B3N2As (I-4m2) / PET-OMAD-S (machine-learned potential) / average lattice thermal conductivity at 300 K 109.0 W/(m·K) / κ_lat ⊥ c at 300 K 136.6 W/(m·K) / directionally averaged lattice thermal conductivity at 300 K without isotope scattering 115.1 W/(m·K)
InGaAl2N4 (I-42m) / PET-OMAD-S+D3(BJ) (machine-learned potential) / average lattice thermal conductivity at 300 K 74.80 W/(m·K) / κ_lat ⊥ c at 300 K 85.42 W/(m·K) / phonon thermal conductivity along the c-axis at 300 K 53.58 W/(m·K) / directionally averaged lattice thermal conductivity at 300 K without isotope scattering 76.19 W/(m·K)
FeSeS (P21212), 2 + 2 superlattice / PET-OMat-S (machine-learned potential) / average lattice thermal conductivity at 300 K 15.82 W/(m·K) / directionally averaged lattice thermal conductivity at 300 K without isotope scattering 16.91 W/(m·K)
alpha-lithium oxide / GGA-PBEsol / average lattice thermal conductivity at 300 K 21.24 W/(m·K) / directionally averaged lattice thermal conductivity at 300 K without isotope scattering 21.96 W/(m·K)
indium phosphide / GGA-PBEsol / average lattice thermal conductivity at 300 K 62.53 W/(m·K) / directionally averaged lattice thermal conductivity at 300 K without isotope scattering 63.20 W/(m·K) [experiment: thermal conductivity = 0.67 W/(cm K) (zincblende, 300 K, n-type, 7e15 to 2e17 cm-3, macrocrystalline)]
rhombohedral perovskite lanthanum aluminate, at 1.5 GPa / PET-OMAD-S (machine-learned potential) / average lattice thermal conductivity at 300 K 6.362 W/(m·K) / κ_lat ⊥ c at 300 K 6.091 W/(m·K) / phonon thermal conductivity along the c-axis at 300 K 6.904 W/(m·K) / directionally averaged lattice thermal conductivity at 300 K without isotope scattering 6.367 W/(m·K) [experiment: LaAlO3 (R-3c) at ambient pressure: thermal conductivity = 0.32 W/(cm K) (single crystal, substrate at superconducting YBCO bolometer operating temperature)]
Al2AsP (P-4m2) / PET-OMat-S+D3(BJ) (machine-learned potential) / average lattice thermal conductivity at 300 K 55.01 W/(m·K) / κ_lat ⊥ c at 300 K 58.12 W/(m·K) / phonon thermal conductivity along the c-axis at 300 K 48.80 W/(m·K) / directionally averaged lattice thermal conductivity at 300 K without isotope scattering 55.01 W/(m·K)
RbLuS2 (R-3m) / PET-OMAD-S (machine-learned potential) / average lattice thermal conductivity at 300 K 2.914 W/(m·K) / κ_lat ⊥ c at 300 K 3.140 W/(m·K) / phonon thermal conductivity along the c-axis at 300 K 2.461 W/(m·K) / directionally averaged lattice thermal conductivity at 300 K without isotope scattering 2.927 W/(m·K)